compound  symmetry  system  functional  remark  surface energy [J/m2]
PdCaSeO₆  P312, No. 149  (112̄0) face, 5.0 Å thick layer  HISS  doubtful: it includes the strain energy of another functional's geometry  1.27
Cr5Fe3  Cmmm  (010) surface, 7.9 Å film  SevenNet-l3i5 (machine-learned potential)  -  3.24